| Crystal | Space group | Method | Result |
|---|---|---|---|
| tetragonal ScMgZrAg | P4mm | r2SCAN | occupation n_3d per Sc atom 1.9; EF-referenced center of mass of the occupied Sc 3d partial DOS -0.89 eV; occupation n_4d per Zr atom 3.4; EF-referenced center of mass of the occupied Zr 4d partial DOS -0.90 eV; occupation n_4d per Ag atom 9.8; EF-referenced center of mass of the occupied Ag 4d partial DOS -5.09 eV |
| rhombohedral Sn3Sb8 | R-3m | r²SCAN+rVV10 | total DOS at the Fermi energy calculated with SOC 0.17 per eV per atom |
| triclinic Rh5Pt7 | P-1 | r2SCAN | partial DOS of Rh 4d states at EF per eV and Rh atom 1.77; partial DOS of Pt 5d states at EF per eV and Pt atom 1.13 |
| cubic TaFe4Ir | F-43m | r2SCAN | V/N 12.9 Å³ per atom |
| orthorhombic KPaPuS4 | Imma | HSE06 | calculated minimum direct energy gap 1.77 eV |
| Fr2KCmF6 | I4/m | r2SCAN | E above hull 0.0 meV/atom; ρ 6.23 g/cm^3; total magnetization 7 μB per formula unit; formation energy with SOC -3.426 eV atom⁻¹ |
| monoclinic ordered Sr0.5Ca0.5SnTe2 | P2/m | r²SCAN+rVV10 | 11 component of the elastic stiffness tensor in Voigt notation 72.2 GPa; 12 component of the elastic stiffness tensor in Voigt notation 19.5 GPa; 13 component of the elastic stiffness tensor in Voigt notation 32.3 GPa; 22 component of the elastic stiffness tensor in Voigt notation 72.0 GPa; 23 component of the elastic stiffness tensor in Voigt notation 32.3 GPa; 33 component of the elastic stiffness tensor in Voigt notation 65.7 GPa |
| monoclinic palladium diphosphide | C2/c | r²SCAN with spin–orbit coupling | spin-orbit-induced spin splitting in the valence band 0.00 meV; spin-splitting parameter α of the valence band 0.00 eV Å; spin splitting ΔCB 0.00 meV; linear spin-splitting coefficient of the conduction band 0.00 eV Å |